Computed values

DFT-PBEsol predicts that C1 Mo1 N1 Ta1 in No. 186 (P3m1 ordering, 25% unlike pairs) has a volume per atom of 10.5 Å³ per atom. DFT-PBEsol gives B2 Co1 Ga1 O6 in No. 148 (spin polarisation off) a volume per atom of 8.2 Å³ per atom. DFT-PBEsol gives Hf6 Pb2 Rh1 in No. 189 (+2% strain applied along the [0001] axis) a volume per atom of 21.2 Å³ per atom. PET-OMat-S+D3(BJ) (machine-learned potential) predicts that Zr4N4BrClI2 in Aem2 has a volume per atom of 22.7 Å³ per atom. DFT (r2SCAN) predicts that BaBi2O6 in P-31m (at 7.5 GPa) has a volume per atom of 16.0 Å³ per atom. MACE-MPA-0 (machine-learned potential) predicts that Cs2Rb2KCuSb2 in R-3m (+1% biaxial strain in the (10-10) plane) has a volume per atom of 42.1 Å³ per atom. optPBE-vdW predicts that C3 Te2 in No. 64 (at 4 GPa) has a volume per atom of 17.8 Å³ per atom. DFT-PBEsol predicts that Al3 Co1 Cu8 Ti4 in No. 123 (ε<sub>biax</sub> = -0.8% in the (001) plane) has a volume per atom of 13.1 Å³ per atom. MACE-MPA-0 (machine-learned potential) predicts that C1 Li2 P2 in No. 139 (remark: doubtful: it relaxed to a cell whose proportions differ from the given one's by over 8%) has a volume per atom of 23.3 Å³ per atom. optB86b-vdW gives Be1 Se2 in No. 58 (at 4 GPa) a volume per atom of 16.9 Å³ per atom. DFT (r2SCAN) predicts that Ag1 Au1 Na2 Te2 in No. 40 has a volume per atom of 26.6 Å³ per atom. DFT (r2SCAN) predicts that Ca1 Cd4 O8 Sr3 in No. 6 has a volume per atom of 14.9 Å³ per atom.